Sn2Si4C5Ge in P2, no. 3, neutral C on the Ge site (C_{Ge}), 48-atom supercell, referenced to the pure elements by DFT-PBEsol => energy of formation -1.6 eV
InGa2N2As in Imm2, neutral Ga vacancy (next to 4 N), 30-atom cell, from the pure elements by DFT-PBEsol => energy of formation 1.9 eV
Ru3GaAl2 in Cmmm, neutral Ru vacancy (next to 6 Al and 2 Ga), 24-atom cell, from the pure elements by PET-OMat-S (machine-learned potential) => energy of formation 1.1 eV
Sr2Pd3AsP2 in Immm, no. 71, neutral Sr vacancy defect (Vac_{Sr}) (next to 4 As, 2 P and 8 Pd), 32-atom supercell, referenced to the pure elements by SG4 (remark: doubtful: it includes the strain energy of another functional's geometry) => energy of formation 4.2 eV
Zn3SSe2 in Cm, neutral Se vacancy (site 4 of 4), 36-atom cell, from the pure elements by N12 (remark: doubtful: it includes the strain energy of another functional's geometry) => energy of formation 3.6 eV
Gd2CuS2Te2O14 in P-1, no. 2, neutral O vacancy defect (Vac_{O}) (site 3 of 7), 42-atom supercell, referenced to the pure elements by MACE-MPA-0+D3(BJ) (machine-learned potential) => energy of formation 3.2 eV
Sr3Pd8Au in C2/m, no. 12, neutral Sr vacancy defect (Vac_{Sr}) (16-fold site), 36-atom supercell, referenced to the pure elements by DFT-PBEsol => energy of formation 3.0 eV
CsCrTe2 in R-3m, no. 166, neutral Te vacancy defect (Vac_{Te}), 28-atom supercell, referenced to the pure elements by PET-OMat-S (machine-learned potential) => energy of formation 2.0 eV
ordered In0.5Ga0.5As in Pmc2_1, no. 26, neutral As vacancy defect (Vac_{As}) (site 2 of 2), 32-atom supercell, referenced to the pure elements by MACE-MPA-0 (machine-learned potential) => energy of formation 2.2 eV
Ba2F2BrI in P4mm, no. 99, neutral F vacancy defect (Vac_{F}), 24-atom supercell, referenced to the pure elements by hybrid DFT (HSE06) (remark: doubtful: it includes the strain energy of another functional's geometry) => energy of formation 6.4 eV
ZnGa2SnN4 in I-4, no. 82, neutral Sn on the Ga site (Sn_{Ga}) (site 1 of 2), 40-atom supercell, referenced to the pure elements by DFT (LDA) (remark: doubtful: it includes the strain energy of another functional's geometry) => energy of formation 2.3 eV
CaScCuS2Te in Cmcm, neutral Cu interstitial, 36-atom cell, from the pure elements by DFT (LDA) (remark: doubtful: it includes the strain energy of another functional's geometry) => energy of formation 0.9 eV
half-Heusler VCoGe, neutral vanadium on the Co site, 24-atom supercell, referenced to the pure elements by DFT (LDA) (remark: doubtful: it includes the strain energy of another functional's geometry) => energy of formation 3.8 eV
ordered In0.25Al0.75As0.5Sb0.5 in Cmm2, no. 35, neutral As vacancy defect (Vac_{As}), 32-atom supercell, referenced to the pure elements by r2SCAN+D3(BJ) => energy of formation 3.7 eV
BeGePAs in I212121, neutral Ge-on-P antisite, 64-atom cell, from the pure elements by DFT (r2SCAN) (remark: doubtful) => energy of formation 1.6 eV
Zr3Pt2AuAl3 in P31m, no. 157, neutral Au vacancy defect (Vac_{Au}), 54-atom supercell, referenced to the pure elements by r2SCAN+SOC (remark: doubtful: it includes the strain energy of another functional's geometry) => energy of formation 2.9 eV
TiMo2Al8 in Cm, no. 8, neutral Al vacancy defect (Vac_{Al}) (site 3 of 8), 33-atom supercell, referenced to the pure elements by hybrid DFT (HSE06) (remark: doubtful: it includes the strain energy of another functional's geometry) => energy of formation 2.0 eV
Al3AsSb2 in I-4m2, no. 119, neutral Sb on the Al site (Sb_{Al}) (next to 2 As and 2 Sb), 54-atom supercell, referenced to the pure elements by DFT (LDA) (remark: doubtful: it includes the strain energy of another functional's geometry) => energy of formation 1.7 eV
BaHBr2 in P2/m, neutral O interstitial, 32-atom cell, from the pure elements by DFT (r2SCAN) => energy of formation -2.7 eV
ordered PtSe1.8Te0.2 in P3m1, no. 156, neutral Te interstitial (Te_{i}), 45-atom supercell, referenced to the pure elements by OFR2 (remark: doubtful: it includes the strain energy of another functional's geometry) => energy of formation 1.6 eV
Ba2GeTe5 in Cm, no. 8, neutral Te interstitial (Te_{i}), 32-atom supercell, referenced to the pure elements by DFT-PBEsol => energy of formation 0.3 eV
ordered Ag3In0.25Al0.75 in P4/mmm, no. 123, neutral Ag vacancy defect (Vac_{Ag}) (site 1 of 5), 32-atom supercell, referenced to the pure elements by DFT-PBEsol => energy of formation 0.6 eV
Zr8Ge2C3N3 in P-3m1, no. 164, neutral Ge on the N site (Ge_{N}) (site 2 of 2), 48-atom supercell, referenced to the pure elements by r2SCAN+SOC => energy of formation 4.6 eV
ordered Sn0.0625Ge0.75Si0.1875 in P3m1, no. 156, neutral Ge vacancy defect (Vac_{Ge}) (site 11 of 12), 64-atom supercell, referenced to the pure elements by MACE-MPA-0 (machine-learned potential) => energy of formation 2.2 eV